Simulation summary

At the PBEsol on HSE06 geometries level, F on O's site next to Si on Hf's site in HfZrO4 (Pc) (polar orthorhombic phase, Hf and Zr in alternate (001) planes, charge 0, spin 1/2, on the O site with 2 Hf and 1 Zr at a mean 2.11 Å, about C1 symmetry) (remark: this charge is never the stable one) shows a net spin on all the F atoms of 0.04 electrons, a net spin on all the Hf atoms of 0.03 electrons, a net spin on all the O atoms of 0.32 electrons, a net spin on all the Si atoms of 0.55 electrons and a net spin on all the Zr atoms of 0.06 electrons.

At the r²SCAN+rVV10 level, the etch step (*Ge)2(*GeBr)GeBr + MeOH(g) → (*Ge)2(*GeBr)Ge(OCH3) + HBr(g) (MeOH replacing Br) on Br-Ge(100) surface (2×1, 1 Br on each dimer atom) (periodic slab with a lateral area of 1.28 nm²) (remark: not checked against measurements) shows an adsorption energy before reaction (negative if bound) of -0.23 eV, a reaction energy (from the separated reactants to the separated products) of 0.65 eV, a reaction energy (from the separated reactants to the adsorbed products, before desorption) of 0.39 eV and a desorption energy of the gaseous product of 0.26 eV.

According to harmonic transition-state theory on r²SCAN+rVV10//rev-vdW-DF2, the reaction Ni(CH3N(CH3)CH2C(CH3)O)* → Ni* + CH3N(CH3)CH2C(CH3)O* on Ni/Si-terminated NiSi(010) (axes b < a < c) (remark: the same calculation in rev-vdW-DF2 missed its lab check on barriers; the barrier may be too low, as DFT didn't follow the whole path) has a log10 of the forward rate constant in s⁻¹ (200 °C) of 5.1, a log10 of the forward rate constant in s⁻¹ (300 °C) of 6.4, a log10 of the forward rate constant in s⁻¹ (400 °C) of 7.4 and a log10 of the backward rate constant in s⁻¹ (300 °C, per site at unit coverages) of 4.3.

At the rev-vdW-DF2 level, a single Cr atom adsorbed on monolayer 1T-SnS2 (remark: the same calculation in r2SCAN+rVV10 missed its lab check on barriers; a closer site of lower spin may have been missed; the program warned about an electronic state) shows a hopping diffusion barrier in the easiest direction of 1.291 eV.

According to HSE06 on r²SCAN+rVV10 geometries, a bilayer of GaSe-type GaInS2 (S-Ga-In-S from the bottom) on SnS2 in AbC AccA stacking (atomic planes listed from the bottom, A/B/C for anions, layers strained to share one in-plane unit cell) (remark: not checked against measurements) has a valence band maximum relative to the vacuum above (at 0.28 of the way from Γ to K) of -7.122 eV, a share of the valence band maximum on layer 1 from the bottom of 7 %, a share of the valence band maximum on layer 2 from the bottom of 93 %, a conduction band minimum relative to the vacuum above (at M) of -5.417 eV, a share of the conduction band minimum on layer 1 from the bottom of 98 % and a share of the conduction band minimum on layer 2 from the bottom of 2 %.

At the LAK on r²SCAN geometries level, an O atom (bonded to 4 In; 3.15 Å from the defect) at interstitial H (charge -1; as H on metal; nearest metals In at 1.8 Å, In at 2.0 Å, Zn at 2.9 Å, Zn at 3.1 Å and In at 3.4 Å) in amorphous indium zinc oxide with an atomic In:Zn ratio of 2:1 (remark: such values missed their lab check; a learned potential made the glass; usually not the lowest form at this charge) shows a quadrupole coupling C_Q of ¹⁷O of 1.47 MHz.

According to r²SCAN, Ti substituting for Al at the coincidence interface of RuAl(110) with N-terminated TiN(111) (substituting on the most open Al site, one solute atom per 1.64 nm², matched at 13:21 surface cells, rotated by 11.3°, TiN strained by 1.7% and -1.2%) (remark: not checked against measurements; an idealized interface, with no sites tried inside the TiN) has a segregation energy from a substitutional site in bulk RuAl (negative if bound) of 0.03 eV.

At the PBEsol on r²SCAN geometries level, vacancy-mediated Sn diffusion in NbC (Fm-3m) (substituting for Nb, as a complex with a vacant Nb site) (remark: the same calculation in r2SCAN missed its lab check; the ideal crystal is unstable in this method; an upper bound) shows an activation energy of diffusion at a fixed vacancy concentration of 5.01 eV.

According to r²SCAN, AlSb (F-43m) with C on 1.56% of the Sb sites (2.7×10²⁰ cm⁻³) (periodic array of neutral dopants, at the undoped r2SCAN+rVV10 lattice, no spin-orbit coupling) (remark: not checked against measurements) has a Fermi level below the valence band edge (undoped host with as many holes in rigid bands) of 0.110 eV and a density of states at the Fermi level (undoped host with as many holes in rigid bands) of 3.7e+21 per eV per cm³.

According to HSE06 on r²SCAN geometries, MgZnO2 (Pmc21) with Zr replacing 12.5% of the Zn atoms, i.e. 2.6×10²¹ Zr atoms per cm³ (chemically ordered alloy, periodic neutral impurities, r2SCAN lattice of the undoped host, spin-orbit coupling neglected) (remark: not checked against measurements; the host is distorted throughout the cell; one dopant per cell can't show mixed charge states) has a number of free carriers per dopant in the host's bands of 0.00.

According to PBEsol ΔSCF on r²SCAN+rVV10 geometries, an N atom (bonded to 3 H, and to Hf of the surface; donating an H bond to F) of intact adsorbed NH3 on F-terminated amorphous HfO2 (6.7 F nm⁻²) (0.84 nm⁻² coverage) (remark: its lab check passed, but had no case like this; one small patch, and a learned potential made the glass; the surface is metastable, as it has a lower form; a bond of the surface opens) has a core-level N 1s binding energy (from the vacuum level of the adsorbate-free surface, calibrated to one measured line) of 406.30 eV.

According to HSE06, a Rh atom occupying a Ga lattice site (Rh_Ga) in monoclinic Ga2O3 (Ga site surrounded by 6 O atoms averaging 2.00 Å away, m_tot(q = +1) = 1 μB, m_tot(q = 0) = 0 μB) has a transition level above valence band (+1/0) of 1.52 eV and a transition level below conduction band (+1/0) of 2.69 eV.

According to HSE06 on r²SCAN geometries, an O atom (bonded to 2 Ga and 2 Zn at 1.88 to 2.13 Å) in amorphous gallium zinc oxide with an atomic Ga:Zn ratio of 5:1 (quenched sample no. 4, free of defects) (remark: such values missed their lab check; a learned potential made the glass; the sign means little, as η is near 1) has a quadrupole coupling C_Q of ¹⁷O of 2.13 MHz.

According to r²SCAN on r²SCAN+rVV10 geometries, 2H-MoTe2 (P63/mmc) with F on 1% of the Te sites (2.6×10²⁰ cm⁻³) (bulk layered crystal, periodic array of neutral dopants, at the undoped r2SCAN+rVV10 lattice, site symmetry m, no spin-orbit coupling) (remark: not checked against measurements; another form is close in energy, and other methods may prefer it) has a dopant scattering potential for electrons (rms matrix element times cell volume, between states 0.71 Å⁻¹ apart and 0.00 eV from the band edge) of 24 eV Å³.

At the HSE06 level, a vacant O site near the interface of SiO2 on both polar faces of Al0.25Ga0.75N (3.0 Å into the amorphous SiO2 from interface 1, the metal face, (0001), of Al0.25Ga0.75N against SiO2, total charge +1, reaction: Si-H-Si → Si-Si + H on a nearby anion) (remark: one path at one site in one model; not checked against measurements) shows a forward barrier of 1.90 eV, a reverse barrier of 1.56 eV and a reaction energy (final less initial state) of 0.34 eV.

At the HSE06 on r²SCAN+rVV10 geometries level, lanthanum-doped HfO2 in the polar Pca2_1 phase, La on 6.25% of cation sites with compensating V_O on 1.56% of O sites (Hf30La2O63 SQS supercell, one configuration, matched to the polar phase's (111) plane at +1% biaxial strain, own lowest-energy orientation) (remark: not checked against measurements) shows a highest filled level relative to the polar Pca21 film's (aligned at the anions) of 0.00 eV and a lowest empty level relative to the polar Pca21 film's (aligned at the anions) of 0.00 eV.

According to GGA-PBEsol, a random distribution of Hf on the Mo sublattice of Mo (Im-3m) (3.0 defects per 100 lattice sites) has a typical distance from Hf to the nearest Hf of 5.33 Å, a typical distance from Hf to the nearest Mo of 2.74 Å and a typical distance from Mo to the nearest Mo of 2.69 Å.

At the rev-vdW-DF2 level, the reaction SiI* → I* + Si* on Si/Ti-terminated Ti5Si3(0001) (remark: the program warned about an electronic state; the saddle is mainly another motion than the bond's breaking) shows a Si-I distance in the transition state (breaking bond) of 2.84 Å, a magnitude of the transition state's imaginary frequency (rigid slab) of 59 cm-1, a net Bader charge on the adsorbate in the transition state of -0.63 e and a zero-point correction to the forward barrier of -0.01 eV.

At the binary-encounter-Bethe (BEB) theory on G0W0 levels//ωB97X-D3(BJ) level, gaseous GeH2(vinyl) (name: dihydrido(vinyl)germanium) (remark: not checked against measurements) shows a total electron-impact ionization cross section at 10 eV of 0.335 Å², a total electron-impact ionization cross section at 12 eV of 0.849 Å², a total electron-impact ionization cross section at 15 eV of 2.25 Å², a total electron-impact ionization cross section at 20 eV of 4.57 Å², a total electron-impact ionization cross section at 30 eV of 7.70 Å² and a total electron-impact ionization cross section at 50 eV of 9.76 Å².

At the r²SCAN ΔSCF level, a Zn atom (neighbours O at 1.88, 1.90 and 1.91 Å; nearest metal Zn at 2.70 Å; 2.88 Å from the defect) at interstitial H (charge +1; as a hydroxyl; nearest metals Zn at 2.5 Å, Zn at 2.5 Å, In at 2.6 Å, Zn at 2.9 Å and Zn at 2.9 Å) in amorphous indium zinc oxide with an atomic In:Zn ratio of 1:1 (remark: not checked against measurements; a learned potential made the glass; without the cell's charged background, about 0.2 eV higher per unit of positive charge) shows a core-level Zn 2p binding-energy shift (relative to its element's mean in the defect-free film) of 0.77 eV.

According to r²SCAN+rVV10, the band of the bend of CH bonded to two C and Ru (mixed with the rock of CH3 bonded to C; the 3rd highest in wavenumber of 4 such; 2 modes per cell) at the reacting site after the step Cu(acac)2 → Cu(acac)* + acac* on clean (0001) surface of ruthenium (lateral cell size 1.0 nm²) (remark: not checked against measurements; the product may have lower forms) has an infrared intensity (per cell, field normal to the surface) of 2.5 km/mol.

At the HSE06 on r²SCAN+rVV10 geometries level, orthorhombic (oIII, Pca2_1) HfO2 with 1.56% of its oxygen sites left vacant without charge compensation (Hf32O63 cell, energetically most favorable orientation of this phase when held to the polar phase's (001) plane at 0% equibiaxial strain) (remark: not checked against measurements) shows a highest filled level relative to the polar Pca21 film's (aligned at the anions) of 0.00 eV and a lowest empty level relative to the polar Pca21 film's (aligned at the anions) of 0.00 eV.

According to r²SCAN molecular dynamics, one impact of a neutral 5 eV O atom on bare TiN(100) (incident along the normal, on a line that passes 1.08 Å from N at the top and 1.12 Å from Ti 0.2 Å below the top, slab at 0 K) (remark: the total energy wasn't well conserved; one trajectory, not a mean) has a greatest recoil energy of any of the slab's Ti atoms of 1.95 eV and a greatest recoil energy of any of the slab's N atoms of 1.75 eV.

At the GGA-PBEsol level, the band of the Al-Cl stretch of Cl bonded to Al (one mode per cell) at the reacting site after the step HfCl4 → HfCl3* + Cl* on clean (111) surface of aluminum (lateral cell size 1.1 nm²) (remark: not checked against measurements; the product may have lower forms) shows an infrared intensity (per cell, field normal to the surface) of 10 km/mol.

According to r²SCAN on r²SCAN+rVV10 geometries, a Hf atom (in C7H11HfN; bonded to N and 5 C, and to 3 O of the surface) of the adsorbed product of the step O-H* + O-Hf(C5H5)(NMe2)2* → (O)2Hf(C5H5)(NMe2)* + HNMe2 (earlier: HfCp(NMe2)3 binds at O-H and loses NMe2 as HNMe2) on hydroxyl-covered monoclinic ZrO2(001) with a bridging OH density of 7.5 × 10¹⁴ cm⁻² (0.93 nm⁻² coverage) (remark: the product may have lower forms) has a Bader charge of Hf (ground state) of 2.44 e, a Bader charge of Hf (with the core hole, counting its charge) of 2.48 e and an adsorbate's gain of Bader electrons with the core hole (which overstates the charge transfer) of 0.47.

At the HSE06 level, an As-site vacancy adjacent to a Mg atom occupying a Ga lattice site (V_As–Mg_Ga) in cubic GaAs (charge +1, spin 1/2, about C3v symmetry, nucleus: Mg with 3 As at 2.55 to 2.56 Å, part of the defect, 4.09 Å from the atom with the most spin) (remark: this charge is never the stable one; not fully relaxed) shows a quadrupole coupling eQVzz/h of ²⁵Mg of 16.7 MHz, a field-gradient asymmetry η of 0.00, a net spin on the atom (in its Voronoi cell) of 0.143 electrons, a net s spin on the atom (in its PAW sphere) of 0.002 electrons and a net p spin on the atom (in its PAW sphere) of 0.008 electrons.

At the HSE06 level, a Ta interstitial defect (Ta_i) in alpha-BeO (remark: a lower state may be missing; spin-orbit coupling matters here, and is left out; less sure for a partly filled d or f shell; an unsure finite-size correction; the host's gap may be too narrow; the guest may have taken a host atom's site; this method missed its lab check) shows a transition level above valence band (+5/+4) of 2.28 eV and a transition level below conduction band (+5/+4) of 7.29 eV.

According to rev-vdW-DF2, Ir(acac) adsorbed on Ir(100) (acac: acetylacetonate) (remark: this method missed its lab check) has a formation energy (against Ir(s), CH4(g), H2O(g) and H2(g)) of 4.33 eV.

According to LAK on r²SCAN geometries, an O atom (bonded to 1 In and 2 Ga; 2.80 Å from the defect) at an O vacancy holding one H (charge +1; as H on metal; the missing O was bonded to 2 Ga and 1 Zn; nearest metals Ga at 1.7 Å, Zn at 2.2 Å, Ga at 2.2 Å, Zn at 2.8 Å and Ga at 3.2 Å) in amorphous multicomponent oxide with In, Ga and Zn cations in a mole ratio of 2:3:1 (remark: such values missed their lab check; a learned potential made the glass; includes a lasting rearrangement of the glass; the sign means little, as η is near 1) has a quadrupole coupling C_Q of ¹⁷O of -3.82 MHz.

According to RPBE on rescaled rev-vdW-DF2 geometries, In in place of one Ni atom 4.3 Å below the Al-terminated NiAl(100) surface (remark: the same calculation in rev-vdW-DF2 missed its lab check on pure metals; the clean slab may be magnetic) has a substitution energy (In taken from gaseous InH3 minus 3/2 H2, Ni returned to ferromagnetic solid Ni) of 1.40 eV.

According to RPBE on r²SCAN geometries, Al migration by the vacancy mechanism in ZrSi2 (Cmcm) (on Si's site, paired with a vacancy of Si, axes c < a < b, rich limits set by the pure elements or spontaneous vacancies, ignoring other compounds) (remark: the same calculation in r2SCAN missed its lab check; diffusion in real samples may be far faster) has an activation energy of diffusion with equilibrium vacancies (Zr-rich) of 1.23 eV and an activation energy of diffusion with equilibrium vacancies (Si-rich) of 2.06 eV.

According to TASK on r²SCAN geometries, Br-substituted cubic ZnS (F-43m) ([Br] = 4.0×10²⁰ cm⁻³, 1.56% of S sites) (periodic neutral impurities, r2SCAN lattice of the undoped host, spin-orbit coupling neglected) (remark: the same calculation in HSE06 missed its lab check) has a computed change in the band gap (undoped host with as many electrons in jellium) of -0.028 eV, a rise of the absorption edge (undoped host with as many electrons in jellium) of 0.679 eV, an optical effective mass (undoped host with as many electrons in jellium) of 0.397 m_e and a unscreened plasma energy (undoped host with as many electrons in jellium) of 1.18 eV.